DFT results

Within DD-RSH-CAM+SOC, a neutral missing O atom (next to 1 Pb, 1 Ti and 1 Zr) in monoclinic Pb2ZrTiO6 (Cm) (40-atom cell) is found to have a theoretical largest gap near E_F of 2.067 eV and a theoretical E_LUMO − E_HOMO of 2.067 eV.